Calculated properties

BaCdSe2 (space group Pnma, No. 62) by r2SCAN+rVV10 → volume 29.6 Å³/atom
Mg2CdSb2 (space group Ibca), neutral Mg vacancy, Mg-rich by r2SCAN → formation energy 2.33 eV